We ran r²SCAN+rVV10 on (ethylcyclopentadienyl)(pyrrolyl)ruthenium adsorbed on bare TiN(100) (1.16 nm² cell) (remark: a lower, reacted state exists) and found that its shortest distance from the molecule's N to the surface's Ti is 2.24 Å and its net Bader charge of the adsorbed molecule is -0.11 e.